{"formula": "C vacancy near the interface of SiO2 on 4H-SiC(11-20)", "case": "0.8 Å into the 4H-SiC from interface 2, at a site bonded to 1 O + 3 Si", "xc": "DFT-HSE06", "remark": "one site in one model; not converged with the cell's size; a charge may be bound only by the small cell; an unsure charge correction; this method missed its lab check", "Fermi level above the 4H-SiC VBM at which charge states -3 and -4 have equal formation energy [eV]": 3.13, "thermodynamic charge-transition level ε(-3/-4) below the conduction-band minimum of 4H-SiC [eV]": 0.00, "E(-3/-4) − E_V, with E_V of amorphous SiO₂ [eV]": 5.24, "E_c − E(-3/-4), amorphous SiO₂ [eV]": 2.23}